- interstitial H at the metastable form of the coincidence interface of C54 TiSi2(001) with N-terminated wurtzite AlN(000-1), one solute atom per 0.79 nm², matched at 4:9 surface cells, rotated by 0.1°, AlN strained by 2.5% and 1.9%, with a the shortest axis and c the longest: DFT (r2SCAN) (remark: this method missed its lab check; an idealized interface, with no sites tried inside the AlN; the clean interface may be only metastable; the conductor would break within itself first; includes a transfer of charge that parted faces wouldn't have) Rice-Wang change in cleavage work per impurity atom (negative when embrittling), impurity left on the AlN side of the cleaved interface -2.07 eV, change in work of separation per unit area, solute on the AlN fracture surface -0.42 J/m2
- C at the coincidence interface of Cu(111) with Si-terminated 3C-SiC(111), one solute atom per 0.72 nm², matched at 13:9 surface cells, rotated by 13.9°, SiC strained by -1.4% and -1.4%: DFT (r2SCAN) (remark: this method missed its lab check; an idealized interface, with no sites tried inside the SiC; the conductor would break within itself first) Rice-Wang strengthening energy per solute atom (positive = strengthening, negative = embrittling), solute remaining on the Cu surface 0.04 eV, change in work of separation per area for cleavage that leaves the solute on copper 0.01 J/m2
- N at the Σ7 (0001) twist boundary in hexagonal close-packed Ru, solute coverage of one atom per 1.33 nm²: DFT (PBEsol) (remark: only its sign in r2SCAN was checked against measurements) change in ideal work of separation per segregant atom, Rice-Wang thermodynamic model, segregant at its most favourable site on either fracture surface (negative if embrittling) -1.52 eV
- zirconium solute at the Σ11[11̄0](113) symmetrical tilt grain boundary in face-centered cubic copper, solute coverage of one atom per 0.85 nm²: DFT (PBEsol) (remark: only its sign in r2SCAN was checked against measurements) change in ideal work of separation per segregant atom, Rice-Wang thermodynamic model, segregant at its most favourable site on either fracture surface (negative if embrittling) -0.05 eV